hybrid DFT (HSE06) predicts that Ca3MgCdAl [I4/mmm] has a theoretical band gap of 0.00 eV. hybrid DFT (HSE06) predicts that AuPd [Pmmn] (on the lattice of AuCu) has a theoretical band gap of 0.00 eV. HSE06+D3(BJ) predicts that H2SO4 [C2/c] (at 3 GPa) has a theoretical band gap of 8.74 eV. DFT (r2SCAN) predicts that MgLaIr2Ge2 [P-3m1] has a theoretical band gap of 0.00 eV. PBEsol+D3(BJ) gives Al2BP2As [P3m1] (biaxial ε∥ = -1.5%, (10-10) plane) a theoretical band gap of 0.88 eV. HISS predicts that Ta2Nb2Au [C2/m] has a theoretical band gap of 0.00 eV. B1WC gives Ba3Zr2PbO9 [P-3m1] (-0.75% biaxial strain in the (0001) plane) a theoretical band gap of 4.37 eV. HSE12s predicts that ordered Hf0.75Ti0.25N [I4/mmm] has a theoretical band gap of 0.00 eV.